crystal, space group, case, theory, result, experiment
Cs2Sn2O3, R-3m, -, "r²SCAN+rVV10, averaged at 300 K", mean hole effective mass m_h* 0.27 m₀, -
RaSrHf2O6, Cmcm, -, GGA-PBEsol, low-frequency dielectric constant 53, -
ordered Sn0.5Si0.5O2, I4_1/a, -, r²SCAN, electron effective mass m* 0.32 m₀, -
2H-MoS2, P63/mmc, -, the Wannier-Mott model (on r²SCAN's masses and permittivity), exciton radius in the hydrogenic Wannier-Mott model 11.6 Å; exciton binding energy E_b (Wannier–Mott model) 0.059 eV, -
CeP5, P2_1/m, -, time-dependent LDA, main peak position of the TDDFT energy-loss function 17.8 eV, -
CsAgZrS3, Cmcm, -, HSE06, theoretical band gap 1.6 eV, -
Na2Sb4O7, C2/c, -, DD-r²SCANH with spin-orbit coupling, theoretical band gap 5.0 eV, -
NaGaS2, I-42d, -, r²SCAN, low-frequency dielectric constant 8, -
rhombohedral calcium uranate, -, -, r²SCAN+rVV10, low-frequency dielectric constant 18, -
Li2AuGa, F-43m, -, r²SCAN, D_calc 7.93 g/cm3; energy above the convex hull of competing phases -27 meV atom⁻¹; cohesive energy per atom 2.88 eV per atom; total DOS at the Fermi energy 0.28 per eV per atom, -
scheelite-type PWO, I4_1/a, -, r²SCAN, ε_∞ 4.57; lowest zone-center optical phonon frequency 59 cm^-1; highest optical phonon frequency for q → 0 including the nonanalytic term 918 cm^-1; average polar-mode frequency ⟨ω⟩ 76 cm^-1, "electronic permittivity 4.3 (single crystal, in the basal plane, 293 K, infrared reflectivity oscillator fit)"
potassium lead chloride, I4/mcm, -, r²SCAN+rVV10, formation energy per atom -1.7 eV per atom, -
barium thiocyanate, C2/m, -, "r²SCAN, of the electrons alone, at long wavelengths", refraction index 1.761; birefringence δ 0.469, -
Si4OCl4, Pm, -, "an independent-particle absorption spectrum (r²SCAN+D4, shifted to HSE06's gap)", IPA optical dielectric constant 4.01; independent-particle birefringence Δn in the long-wavelength limit 0.270; long-wavelength refractive index (IPA) 2.00; theoretical optical absorption edge minus bandgap 0.28 eV, -
copper(I) chloride, P-3m1, -, r²SCAN, magnetization M 0.0 μ_B/atom, -
LaRh2Ge7, P4mm, -, r²SCAN, magnetization M 0.0 μ_B/atom, -
KCu2S2, Pnnm, "wavelength: 633, thickness: 10", r²SCAN, minimum ħω_p over polarizations 0.21 eV; intermediate-to-maximum principal plasma frequency ratio 0.79; width of the transparency window above the lowest plasmon 1.66 eV; power reflection coefficient at 633 nm 47 %; −ε′/ε″ (633 nm) 0.54; lightness index L* 54, -
Ag3TeI, Pmmn, -, r²SCAN+rVV10, volume per atom 25 Å^3/atom, -
zirconium dichloride, P6_3/mmc, -, r²SCAN+D4, formation energy per atom -2.0 eV per atom, "ZrCl2 (phase not stated): formation enthalpy -502 kJ/mol, or -1.734 eV/atom (298.15 K)"
GaSi3P, Pmn21, -, r²SCAN, electron density-of-states effective mass 1.05 m₀; lightest principal electron mass 0.29 m₀; m*_e along the heaviest axis 0.58 m₀; energy separation to the next conduction band at the CBM 0.04 eV; valence-band DOS effective mass 1.13 m₀; smallest principal effective mass of holes 0.39 m₀, -
BiIrBr6, R3, -, optB86b-vdW, magnetization M 0.0 μ_B/atom, -
PbBi6Te10, R-3m, -, HSE06+D3, magnetization M 0.0 μ_B/atom, -
SrHg2Sn2, C2/m, -, r²SCAN, formation energy per atom -0.4 eV per atom, -
KHfS2, R-3m, "wavelength: 633, thickness: 10", "PBE, for the best-conducting or the mean polarisation", energy ħω_pl of the lowest plasma resonance (highest-conductivity or mean polarisation) 1.75 eV; threshold energy for interband transitions to give ε″ = 1 (most conductive or averaged polarisation) 2.53 eV, -